Simulation summary

[r2SCAN shifted to the HSE06 gap] rhombohedral Cu2H8Ra3 (R-3m): n(0) = 2.24, optical permittivity ε_opt = 5.01, n at 589 nm = 2.40, optical anisotropy Δn in the long-wavelength limit = 0.007, birefringence (λ = 589 nm) = 0.014, Vd = 9.1
[r2SCAN+rVV10] rhombohedral AsO3Tl (R-3): pressure derivative of the band gap = -466 meV/GPa, theoretical derivative of the band gap with respect to ln V = 9.08 eV, theoretical volume deformation potential of the minimum direct band gap = 3.56 eV, hydrostatic bulk modulus = 19.5 GPa
[r2SCAN] alpha-potassium tetrafluoroargentate(II): net magnetization = 0.1 μB per atom
[r2SCAN+rVV10] monoclinic C14H13NO4 (Pc): shortest C–H bond length = 1.08 Å, shortest C–O bond length = 1.21 Å, C–C nearest-neighbor distance = 1.34 Å, shortest C–N bond length = 1.41 Å
[HSE06] triclinic Al17N3O21 (P1): theoretical Eg = 5.9 eV
[r2SCAN] tetragonal ordered Rb0.5K0.5InPb (P4mm): magnitude of e²qQ/h at the K site = 0.581 MHz, highest K NQR frequency = 0.291 MHz, EFG Vzz (In) = -7.86 ×10²¹ V/m², indium electric field gradient (EFG) asymmetry parameter = 0.09, magnitude of e²qQ/h at the In site = 147 MHz, highest In NQR frequency = 24.4 MHz
[r2SCAN] tetragonal GaPt6W (P4/mmm): ⟨V_Bader⟩(W) = 12.4 Å³, ⟨V_Bader⟩(Pt) = 16.3 Å³, ⟨V_Bader⟩(Ga) = 11.0 Å³
[r2SCAN] orthorhombic Ba3Cu3Ga8 (Immm): ⟨V_Bader⟩(Ba) = 27.1 Å³, ⟨V_Bader⟩(Cu) = 17.8 Å³, ⟨V_Bader⟩(Ga) = 21.6 Å³
[r2SCAN+rVV10] trigonal Eu3I8Pb (P3m1): number of electrons in occupied 6s states per Pb atom = 2.0, occupied Pb 6s band center relative to the valence band maximum = -9.05 eV, number of electrons in occupied 6p states per Pb atom = 1.6, number of electrons in occupied 5d states per Eu atom = 1.3, number of electrons in occupied 4f states per Eu atom = 7.0, occupied Eu 4f band center relative to the valence band maximum = -0.14 eV
[r2SCAN] tetragonal AsHfSb (P4/nmm): unscreened plasma energy of the conduction electrons = 4.80 eV, minimum unscreened plasma energy over polarizations = 2.55 eV, energy of the lowest plasmon mode = 18.59 eV, fraction of incident sunlight absorbed by an opaque specimen = 45 %, light transmittance τv of a 10 nm layer = 19 %, spectral width of the indefinite-permittivity range = 0.00 eV
[r2SCAN] Ca4RhBi (C2/c): shear modulus G = 12.0 GPa, Young's modulus = 31.6 GPa, Poisson coefficient = 0.32, density = 4.20 g cm⁻³, hydrostatic bulk modulus = 27.5 GPa, universal anisotropy factor AU = 2.8
[r2SCAN] Ho2CuGe4O12 (P-1): Cu site magnetic moment without 4f moments = 0.71 Bohr magnetons
[r2SCAN] tetragonal GeRhZr4 (I422): bulk modulus K = 130 GPa
[r2SCAN] tetragonal AsCs2F5O (I4mm): bulk modulus divided by modulus of rigidity = 2.83, longitudinal sound velocity = 2.56 km s⁻¹, sound velocity vT (shear mode) = 1.26 km s⁻¹, average elastic wave velocity vm = 1.41 km s⁻¹, Debye temperature (ΘD) = 154 K, minimum lattice thermal conductivity κ_min = 0.38 W/mK
[r2SCAN+rVV10] trigonal Br3Cl4Nb3S (P3m1): hole eff. mass (ab plane) = 6.3 mₑ, hole eff. mass (c direction) = 8.6 mₑ
[r2SCAN] monoclinic Ge2Zr5 (C2/c): (ρλ)_max (worst transport axis) = 33.1 ×10⁻¹⁶ Ω m²
[r2SCAN+U] monoclinic Bi2NiO6Ru (P21/c): magnitude of e²qQ/h at the Ni site = 12.7 MHz, highest Ni NQR frequency = 6.41 MHz, EFG Vzz (Ru) = 8.65 ×10²¹ V/m², ruthenium electric field gradient (EFG) asymmetry parameter = 0.25, magnitude of e²qQ/h at the Ru site = 96.2 MHz, highest Ru NQR frequency = 28.5 MHz
[r2SCAN+rVV10] GaPSe4 (P21/c): EFG Vzz (Ga) = 2.45 ×10²¹ V/m², gallium electric field gradient (EFG) asymmetry parameter = 0.57, magnitude of e²qQ/h at the Ga site = 10.1 MHz, highest Ga NQR frequency = 5.35 MHz, EFG Vzz (P) = 0.33 ×10²¹ V/m², phosphorus electric field gradient (EFG) asymmetry parameter = 0.90
[r2SCAN] monoclinic Cd2Cl2P (P21/c): ⟨V_Bader⟩(Cd) = 20.4 Å³, ⟨V_Bader⟩(P) = 24.1 Å³, ⟨V_Bader⟩(Cl) = 28.4 Å³
[r2SCAN+rVV10] orthorhombic BeCrCs2S4 (Fddd): theoretical Eg = 1.1 eV
[r2SCAN] monoclinic Au2CeGe2 (C2/m): V/N = 21 Å³ per atom
[r2SCAN+rVV10] C8H8CuN6O4 (P21/c): hole eff. mass (c direction) = 4.0 mₑ, mh* (∥ b) = 8.2 mₑ
[r2SCAN] rhombohedral CuGa3Hf2 (R-3m): number of electrons in occupied 4p states per Ga atom = 2.4, centroid of the occupied Ga 4p PDOS (EF = 0) = -3.87 eV
[r2SCAN] monoclinic Ir2NiPt2Rh4 (C2/m): EFG Vzz (Ni) = -0.86 ×10²¹ V/m², nickel electric field gradient (EFG) asymmetry parameter = 0.23, magnitude of e²qQ/h at the Ni site = 3.36 MHz, highest Ni NQR frequency = 1.69 MHz